r2SCAN run on AlMn2Nb (space group P4/mmm) finished: net magnetization = 0.85 T, DOS spin polarization at EF = 15 %